Pt$_4$NiCo$_5$ (Cmmm, orthorhombic) was studied in DFT-HSE06, where its DOS within ~0.4 eV of E$_F$ equals 0.281 states/eV per atom, its spin polarization around the Fermi energy equals -31.43 % and its maximum local spin moment equals 2.434 μB.

A free-standing 2D crystal of NiNb$_2$S$_6$ (C2/m, monoclinic) (2 layers) was studied in HISS (remark: doubtful), where its computed bandgap energy equals 0.3 eV.

Hf4Se (I-42d) was studied in DFT-PBEsol, where its DOS within ~0.2 eV of E$_F$ equals 0.366 states/eV per atom, its shear modulus (VRH average) equals 53.51 GPa, its Hill-averaged Young's modulus equals 140.3 GPa, its stiffness matrix element C11 equals 221.1 GPa, its stiffness matrix element C12 equals 89.34 GPa and its stiffness matrix element C13 equals 66.50 GPa.

The (110) surface of Zr$_2$MoAu (P4/mmm, tetragonal) (9.6 Å film) was studied in SCAN+rVV10, where its DOS within ~0.2 eV of E$_F$ equals 0.825 states/eV per atom.

The (010) surface of Ta$_5$Pd (Cmmm, orthorhombic) (20.2 Å film) was studied in optB88-vdW, where its DOS within ~0.2 eV of E$_F$ equals 0.998 states/eV per atom.

Within PET-OMat-S (machine-learned potential), the (110) surface of CuMoO$_4$ (Cmcm, orthorhombic) (14.4 Å film) is found to have a specific surface energy of 1.8 J/m^2.

A Zn-for-Si substitution (ZnSi) (site 1 of 2) in CaLaAgSi$_3$ (Fmmm, orthorhombic) (1 in 12) was studied in AM05, where its DOS within ~0.4 eV of E$_F$ equals 0.377 states/eV per atom.

A neutral interstitial C atom (C$_{i}$) in K$_3$HfTa$_2$O$_9$ (P$\bar{3}$m1, trigonal) (45-atom cell, from the pure elements) was studied in DFT-HSE06 (remark: doubtful: it includes the strain energy of another functional's geometry), where its defect formation energy equals -2.6 eV.

Within DFT-PBEsol, the (001) surface of TiPt$_2$Zn$_2$ (C2/m, monoclinic) (8.8 Å film) is found to have a DOS within ~0.2 eV of E$_F$ of 0.544 states/eV per atom.

A B-for-Ga substitution (BGa) (site 1 of 7) in Ga$_7$P$_3$Sb$_4$ (Cm, monoclinic) (1 in 21) was studied in DFT (LDA) (remark: doubtful: it includes the strain energy of another functional's geometry), where its substitution energy E$_{sub}$ equals 1.1 eV.

Pt4Cu (C2/m) was studied in AM05 (remark: doubtful: the average over energy may be far from the value at the Fermi level itself, and can even change the other way), where its DOS within ~0.4 eV of E$_F$ equals 1.125 states/eV per atom.

The (001) surface of Sc$_3$GeS$_2$ (Immm, orthorhombic) (16.7 Å film) was studied in DFT-PBEsol, where its specific surface energy equals 1.2 J/m^2.

Zr$_4$FeCu$_3$ (P4/mmm, tetragonal) was studied in DFT-r2SCAN (remark: doubtful), where its ΔE$_f$ equals -0.1 eV atom⁻¹.

Within DFT-PBEsol, the (010) surface of InBi (Pmmn, orthorhombic) (16.9 Å film) is found to have a work function φ of 4.0 eV.

MgHg$_2$Se$_3$ (Imm2, orthorhombic) was studied in r2SCAN+D3(BJ), where its computed bandgap energy equals 0.5 eV.

Within DFT-PBEsol, a Pd-for-Co substitution (PdCo) in Ir$_7$Co (Fm$\bar{3}$m, cubic) (1 in 4) (remark: doubtful) is found to have a total magnetization of the cell of 5.679 μB.

A neutral Ga-site vacancy (VGa) in Mg$_2$Ga$_2$S$_5$ (P$\bar{3}$m1, trigonal) (36-atom cell) was studied in PBEsol+SOC, where its total magnetization of the cell equals 2.996 μB, its maximum local spin moment equals 0.897 μB and its max. abs. orbital moment on a single atom equals 0.003 μB.

The (11$\bar{2}$0) surface of V$_4$AuC$_2$S (P$\bar{6}$m2, hexagonal) (7.5 Å film) was studied in DFT-HSE06, where its work function φ equals 4.3 eV.

Within DFT-HSE06, a Mg-for-Au substitution (MgAu) in CuPd$_6$AuSn$_4$ (P$\bar{3}$m1, trigonal) (1 in 4) is found to have a DOS within ~0.4 eV of E$_F$ of 0.253 states/eV per atom.

Within r2SCAN+D3(BJ), Ti$_5$IrGa$_2$ (I4/mmm, tetragonal) is found to have a DOS within ~0.2 eV of E$_F$ of 0.604 states/eV per atom.

A Co-for-Sn substitution (CoSn) in D019 Ni$_3$Sn (1 in 6) was studied in r2SCAN-L (remark: doubtful: it includes the strain energy of another functional's geometry), where its substitution energy E$_{sub}$ equals 1.3 eV.

Within DFT-HSE06, the (010) surface of Ca$_2$Ni (Pnma, orthorhombic) (7.9 Å film) is found to have a DOS within ~0.2 eV of E$_F$ of 0.521 states/eV per atom.

A neutral Ca-on-Zn antisite (CaZn) in Ca$_2$Rh$_3$Zn (R$\bar{3}$m, rhombohedral) (24-atom cell) was studied in r2SCAN+SOC, where its DOS within ~0.4 eV of E$_F$ equals 0.738 states/eV per atom.

Within HISS, the (100) surface of CaZn$_3$Ga (I4mm, tetragonal) (8.3 Å film) is found to have a DOS within ~0.2 eV of E$_F$ of 0.290 states/eV per atom.